| Crystal | Case | Method | Remark | Result |
|---|---|---|---|---|
| amorphous Ga-Zn oxide (Ga:Zn = 2:1) | interstitial H (charge -1; with two electrons trapped on metals) | r²SCAN | not checked against measurements; a learned potential made the glass; without the cell's charged background, about 0.2 eV higher per unit of positive charge; with the core hole its sign may differ; some sites may ionize in a larger cell; some sites aren't minima in HSE06; most sites include a lasting rearrangement of the glass | average over 34 defect sites of the mean initial-state O 1s core-level binding-energy shift of non-hydroxyl O atoms within 4 Å of the defect, relative to the same atoms without the defect -0.07 eV; initial-state O 1s binding energy shift (averaged over non-hydroxyl O within 4 Å of the defect, relative to the same atoms in the defect-free structure, minimum of 34 sites) -0.37 eV; initial-state chemical shift of the O 1s binding energy (average for O up to 4 Å from the defect, OH groups excluded, relative to their own defect-free values, upper end of the range over 34 sites) 0.18 eV |
| amorphous oxide of In and Ga in the atomic ratio 1:5 | O atom (bonded to 3 Ga; 2.85 Å from the defect) at an O vacancy with one H 2.8 Å away (charge -1; as H on metal; the missing O was bonded to 3 Ga; the metals nearest to the vacant site are Ga at 1.5 Å, Ga at 1.7 Å, Ga at 2.2 Å, Ga at 3.2 Å and Ga at 3.3 Å) | r²SCAN | not checked against measurements; a learned potential made the glass; metals trap two of the electrons, and in HSE06 such forms are almost never as stable as charge +1; without the cell's charged background, about 0.2 eV higher per unit of positive charge; with the core hole its sign may differ | initial-state oxygen 1s core-electron binding energy minus its mean value in the film without defects -0.10 eV; initial-state O 1s core-level binding energy shift relative to the same atom in the defect-free structure 0.18 eV |
| a-InGaZnO4 (cooling rate 3 K/ps) | O atom (bonded to 1 In, 1 Ga and 1 Zn; 3.02 Å from the defect) at an O vacancy holding one H (charge -1; as H on metal; the missing O was bonded to 1 In, 1 Ga and 1 Zn; nearest metals Zn at 1.7 Å, In at 2.0 Å, Ga at 2.6 Å, Ga at 3.4 Å and Ga at 3.6 Å) | r²SCAN | not checked against measurements; a learned potential made the glass; metals trap two of the electrons, and in HSE06 such forms are almost never as stable as charge +1; without the cell's charged background, about 0.2 eV higher per unit of positive charge; with the core hole its sign may differ | initial-state oxygen 1s core-electron binding energy minus its mean value in the film without defects -0.35 eV; initial-state O 1s core-level binding energy shift relative to the same atom in the defect-free structure 0.04 eV |